r2SCAN+U shifted to the HSE06 gap gives CaNiMnO(PO4)2 (Pnma) a computed absorption onset energy minus bandgap of 0.77 eV, a direct optical absorption onset E_onset at 10 μm⁻¹ of 4.21 eV, a direct contribution to the absorption coefficient at 589 nm of 0.00 per μm and an ideal solar conversion efficiency of a 0.5 micron thick PV cell without phonon-assisted absorption of 6.7 %.